bare AlAs (110) surface, reaction H2Se(g) → SeH* + H* (dissociative adsorption; SeH goes to the Al atom and H to the As atom) at two bonded surface atoms (bare Al and bare As), calculated in a cell of 1.36 square nanometers | transition-state theory on RPBE//r²SCAN+rVV10 (remark: r2SCAN+rVV10 missed its lab check on barriers) | log_10 r for barrier crossing from the gas phase (r in s⁻¹ per unoccupied site, p = 1 Torr, T = 400 °C): 0.6 | log_10 r for barrier crossing from the gas phase (r in s⁻¹ per unoccupied site, p = 1 Torr, T = 550 °C): 1.0 | log_10 r for barrier crossing from the gas phase (r in s⁻¹ per unoccupied site, p = 1 Torr, T = 700 °C): 1.3 | log_10 k(400 °C) for barrier crossing by the adsorbed reactant (k in s⁻¹): 8.4 | log_10 k(550 °C) for barrier crossing by the adsorbed reactant (k in s⁻¹): 9.3 | log_10 k(700 °C) for barrier crossing by the adsorbed reactant (k in s⁻¹): 9.9
cubic nickel disilicide in Fm-3m, gallium diffusing by the vacancy mechanism, on the Si sublattice, in a pair with one Si vacancy | optB86b-vdW on r²SCAN geometries (remark: the same calculation in r2SCAN missed its lab check; an upper bound) | E<sub>a</sub> for diffusion at constant c<sub>v</sub>: 1.25 eV
amorphous InGaZnO4 of low density (5.24 g/cm³), In atom (neighbours O at 2.07, 2.08, 2.14, 2.15 and 2.22 Å; nearest metal Zn at 2.98 Å; 6.47 Å from the defect) at an O vacancy holding one H (charge 0; as H on metal; the missing O was bonded to 2 Ga and 1 Zn; nearest metals Ga at 1.7 Å, Zn at 2.0 Å, Ga at 2.3 Å, Zn at 3.0 Å and Zn at 3.4 Å) | r²SCAN (remark: a learned potential made the glass; it may ionize in a larger cell; this form is never the stable one in HSE06) | N<sub>s</sub>↑ − N<sub>s</sub>↓ in the atom's PAW sphere: 0.003 electrons | atomic p spin population (PAW sphere): 0.001 electrons | d-orbital spin population in the atom's PAW sphere: 0.001 electrons
orthorhombic zirconium disilicide in Cmcm, zirconium vacancy diffusion, self diffusion, a, b, c ordered c < a < b | PBEsol on r²SCAN geometries (remark: not checked against measurements; a lower path may be missing; activation energies built on it missed their lab check) | migration barrier within the (010) plane: 5.48 eV | upper bound on the migration barrier for three-dimensional diffusion: 5.48 eV
La<sub>2</sub>Si<sub>2</sub>O<sub>7</sub> glass, reaction Si-O + H2S → Si-SH + H-O of one molecule with one Si-O bond, at one 1.61 Å bond of the attacked SiO4 unit, selected for low transition-state energy, the leaving O bound to 1 Si and 2 La at 99° and 109° from the bond | r²SCAN+rVV10 (remark: not checked against measurements; a learned potential made the glass; other bonds change too; the search is unsure in glasses with a metal) | pre-reactive complex energy relative to the separated reactants (free molecule and empty glass): 1.05 eV
gaseous TiCl4(NH3), name: amminetetrachlorotitanium | binary-encounter-Bethe (BEB) theory on G0W0 levels//ωB97X-D3(BJ) (remark: not checked against measurements) | electron-impact ionisation rate coefficient for Maxwellian electrons at kT = 2 eV: 4.1e-16 m³/s | electron-impact ionisation rate coefficient for Maxwellian electrons at kT = 3 eV: 3.9e-15 m³/s | electron-impact ionisation rate coefficient for Maxwellian electrons at kT = 5 eV: 2.8e-14 m³/s | electron-impact ionisation rate coefficient for Maxwellian electrons at kT = 10 eV: 1.5e-13 m³/s
alpha-arsenic triselenide, cobalt replacing arsenic, 4e position, CN = 3 (Se), average neighbour distance 2.42 Å | r²SCAN+rVV10 with HSE06 band edges (remark: a further charge may be stable; this method missed its lab check) | upper limit of the stable charge-state range: 1 e | lowest thermodynamically stable charge state: -1 e
cubic gallium arsenide, arsenic-on-gallium antisite defect next to a gallium vacancy, net spin moment: 2 μB for charge +1, 1 μB for charge 0 | r²SCAN (remark: the same atoms are lower as another defect; the spin is unsure; depends on the cell's size; such values missed their lab check) | structural relaxation energy of the q = +1 state from the atomic positions of the q = 0 state: 0.07 eV | Huang–Rhys factor S for relaxation in charge state +1 from the geometry of charge state 0: 5.5 | ħΩ (charge +1, +1/0 configuration coordinate): 10 meV | structural relaxation energy of the q = 0 state from the atomic positions of the q = +1 state: 0.09 eV | Huang–Rhys factor S for relaxation in charge state 0 from the geometry of charge state +1: 6.8 | ħΩ (charge 0, +1/0 configuration coordinate): 12 meV
HfO<sub>2</sub>/SiO<sub>2</sub> gate stack on Si<sub>0.5</sub>Ge<sub>0.5</sub>(001) biaxially strained to Si, O atom (bonded to 2 Si at 1.61 to 1.65 Å with an angle of 148°; 2.2 Å from the defect's centre; 1.1 Å into the amorphous SiO2 from the Si0.5Ge0.5/SiO2 interface at the channel's upper face) at an O vacancy (charge 0; 0.1 Å into the amorphous SiO2 from the Si0.5Ge0.5/SiO2 interface at the channel's upper face) in a stack | PBEsol ΔSCF on HSE06 geometries (remark: atoms' shifts narrowly missed their lab check; one small model of the interface; the alloy is an ordered stand-in) | O 1s core-level shift (CLS) referenced to the mean binding energy within the a-SiO<sub>2</sub> on the channel's upper side in the absence of the defect: -0.65 eV | initial-state contribution to the O 1s core-level shift, referenced to the mean line in the defect-free amorphous SiO<sub>2</sub> on the channel's upper face: 0.03 eV | relaxation (final-state) component of the O 1s BE shift with respect to the mean line in the undefected amorphous SiO<sub>2</sub> on the channel's upper face: -0.68 eV
amorphous mixed oxide of indium, gallium and zinc in the atomic proportions 1:2:1, O atom (bonded to 1 In, 2 Ga and 1 Zn; 3.29 Å from the defect) at an O vacancy holding one H (charge +1; as H on metal; the missing O was bonded to 2 In, 1 Ga and 1 Zn; nearest metals Zn at 2.0 Å, In at 2.2 Å, In at 2.3 Å, Ga at 2.5 Å and In at 3.3 Å) | r²SCAN (remark: not checked against measurements; a learned potential made the glass; without the cell's charged background, about 0.2 eV higher per unit of positive charge; with the core hole its sign may differ) | initial-state O 1s binding energy relative to the average for oxygen in the defect-free film: 0.08 eV | initial-state ΔBE(O 1s) vs. the same atom without the defect: -0.01 eV
gas-phase ion-pair formation e⁻ + AsH(NEtMe)2 → As(NEtMe)2⁺ + H⁻ + e⁻ | r²SCAN-D4//ωB97X-D3(BJ) (remark: not checked against measurements) | thermodynamic energy threshold E<sub>thr</sub> at 0 K: 7.72 eV
gas-phase reaction MoCp2 + B(OH)(OSiH3)2 → MoH(OB(OSiH3)2)Cp2, second reactant: a molecular model of boron's hydroxyl; surface modeled: silica | transition-state theory with Eckart tunneling on PBE0-D3(BJ)//ωB97X-D3(BJ) (remark: not checked against measurements; needs a change of spin, so may be far slower; another path, which needs no crossing of spins, may set the rate) | common logarithm of the limiting high-pressure second-order rate constant in cm³/(molecule·s) at 100 °C via the singlet pathway: -21.7 | common logarithm of the limiting high-pressure second-order rate constant in cm³/(molecule·s) at 200 °C via the singlet pathway: -20.6 | common logarithm of the limiting high-pressure second-order rate constant in cm³/(molecule·s) at 300 °C via the singlet pathway: -19.9 | common logarithm of the limiting high-pressure second-order rate constant in cm³/(molecule·s) at 400 °C via the singlet pathway: -19.3